Calculated properties

Formula  Case  Functional  r_min(Al–Se), charge state q = 0 [Å]  Aluminum displacement from the lattice site in the 0 charge state [Å]
paraguanajuatite (Bi2Se3)  aluminum substitutional on bismuth  HSE  2.56  0.23